Simulation summary

At the r2SCAN + T-matrix level, Sc at the C position (ScC) in zinc-blende SiC (charge +3, Sc relaxed off the site, like an interstitial beside a vacancy) (remark: not checked against measurements; the defect's scattering is probably a little low; a weak resonance can come from the cell's size; rough, as an atom is too loosely held to be harmonic) shows a frequency of resonant phonon scattering of 1.6 THz.

At the PBEsol (partly with r2SCAN force constants) + T-matrix level, Al at the B position (AlB) in c-BAs (neutral) (remark: not checked against measurements) shows a frequency of resonant phonon scattering of 3.8 THz.

According to PBEsol (partly with r2SCAN force constants) + T-matrix, Br at the N position (BrN) in GaN (charge +2) (remark: not checked against measurements; the defect's scattering is probably a little low; a weak resonance can come from the cell's size) has a frequency of resonant phonon scattering of 2.7 THz.

According to HSE06 (partly with r2SCAN force constants) + T-matrix, Hf at the Al position (HfAl) in AlAs (charge +1) (remark: not checked against measurements; the defect's scattering is probably a little low; a weak resonance can come from the cell's size) has a frequency of resonant phonon scattering of 1.7 THz.

At the PBEsol (partly with r2SCAN force constants) + T-matrix level, Mg in an interstitial position (Mg_i) in beta-Si3N4 (charge +2) (remark: not checked against measurements; the defect's scattering is probably a little low; a weak resonance can come from the cell's size; this method makes the pure crystal's conductivity far too high; rough, as an atom is too loosely held to be harmonic) shows a frequency of resonant phonon scattering of 2.9 THz.

According to r2SCAN + T-matrix, B in an interstitial position (B_i) in InP (charge +1) (remark: not checked against measurements; the defect's scattering is probably a little low; a weak resonance can come from the cell's size) has a frequency of resonant phonon scattering of 1.4 THz.

At the PBEsol (partly with r2SCAN force constants) + T-matrix level, Na at the B position (NaB) in c-BN (charge +1, 3 unpaired electrons) (remark: not checked against measurements; the defect's scattering is probably a little low; a weak resonance can come from the cell's size; leaves out scattering by the defect's spin or reorientation; from a small supercell, whose images affect the defect strongly) shows a frequency of resonant phonon scattering of 4.8 THz.

At the r2SCAN + T-matrix level, Au at the Zn position (AuZn) in ZnO (charge -1, Au relaxed off the site) (remark: not checked against measurements; the defect's scattering is probably a little low; a weak resonance can come from the cell's size) shows a frequency of resonant phonon scattering of 1.5 THz.

According to PBEsol (partly with r2SCAN force constants) + T-matrix, Hf at the Mg position (HfMg) in MgO (charge +2) (remark: not checked against measurements; the defect's scattering is probably a little low; a weak resonance can come from the cell's size) has a frequency of resonant phonon scattering of 3.7 THz.

According to r2SCAN + T-matrix, Sb at the P position (SbP) in cubic BP (neutral) (remark: not checked against measurements) has a frequency of resonant phonon scattering of 4.5 THz.

According to PBEsol (partly with r2SCAN force constants) + T-matrix, Al in an interstitial position (Al_i) in diamond (C) (charge -1) (remark: not checked against measurements; from a small supercell, whose images affect the defect strongly) has a frequency of resonant phonon scattering of 9.5 THz.

According to r2SCAN + T-matrix, P at the O position (PO) in GaInZnO4 (R3m) (ordered model, (3 Ga + 1 Zn)-coordinated O site, charge +1, P relaxed off the site) (remark: not checked against measurements; the defect's scattering is probably a little low; a weak resonance can come from the cell's size; the real, disordered material conducts heat much less well) has a frequency of resonant phonon scattering of 2.1 THz.